Rb2HfTe3 (#36) / DFT (PBE) / magnetic moment per atom: 0.0 μB/atom
K2MoBr6 (#87) / r2SCAN+U / formation enthalpy: -1.3 eV/atom
TlLa2CuO6 (#148) / r2SCAN meta-GGA / magnetic moment per atom: 0.0 μB/atom
CdBe4S5 (I-4m2) / DFT (PBE) / formation enthalpy: -0.9 eV/atom
CuCo2O4 (Imma) / r2SCAN+rVV10 / D_calc: 6.12 g/cm^3 / decomposition energy (negative if stable): 85 meV atom⁻¹ / atomisation energy per atom: 4.79 eV/atom
MnGeN2 (#122) / r2SCAN meta-GGA / formation enthalpy: -0.4 eV/atom
YTh2SiN5 (#130) / G0W0 from r2SCAN / computed difference between the direct and fundamental G0W0 band gaps without excitonic effects: 0.02 eV
Th2Zn17-type Gd2Fe17 / r2SCAN meta-GGA / computed bandgap energy: 0.0 eV
calcite-type VBO3 / DFT (PBEsol) / frontier d-band width W: 1.21 eV / largest transfer integral within the frontier d-band manifold: 0.157 eV / energy spread of the frontier d-orbital levels: 0.16 eV
LiCu4As2 (#166) / r2SCAN meta-GGA / formation enthalpy: -0.2 eV/atom
BeAl2C2 (I-42d) / r2SCAN meta-GGA / bulk modulus B: 178 GPa
Cs2Ni3S4 (Fmmm) / r2SCAN+rVV10 / magnetic moment per atom: 0.0 μB/atom
CsLaMgF6 (#216) / HSE06 hybrid DFT / computed bandgap energy: 9.2 eV
YbMgSc2O5 (#63) / DFT (PBE) / D_calc: 5.82 g/cm^3 / decomposition energy (negative if stable): 19 meV atom⁻¹ / atomisation energy per atom: 6.19 eV/atom / DOS(EF): 0.21 per eV per atom
ordered Ga0.5Al1.5Te3 (#1) / r2SCAN+rVV10 / D_calc: 4.79 g/cm^3 / decomposition energy (negative if stable): 7 meV atom⁻¹ / atomisation energy per atom: 3.41 eV/atom
CsCoFeO4 (#82) / r2SCAN+U / computed smallest valence-to-conduction band separation at the same k-point: 1.83 eV